Calculated properties

ordered Ta₁.₅Nb₀.₅O₅ (space group Amm2), +1% axial strain in the [100] direction / PBEsol / energy relative to the unstrained cell 1.106 meV/atom / uniaxial stress, positive in tension 2.016 GPa
ordered MoS₁.₅Se₀.₅ (space group P3m1) / PBE+D3(BJ) / theoretical smallest direct gap 1.315 eV